Simulation summary

When the (100) surface of orthorhombic Li₂Mg in Cmcm (4.9 Å slab) is calculated with PBEsol, the electron work function is 2.77 eV.

We ran PBE+D3(BJ) on S substituting for Se in SbSeI in Pnma (1 in 8) and found that its energy of substitution is -0.17 eV.